the step in which adsorbed MoO2(CH3)F and adsorbed H react to give adsorbed MoO2F and adsorbed CH4 on Mo(110) was studied in r2SCAN+rVV10//rev-vdW-DF2 (remark: this method puts whole depositions too far uphill), where its reaction energy relative to isolated adsorbed species, without coadsorbate interactions equals 0.38 eV.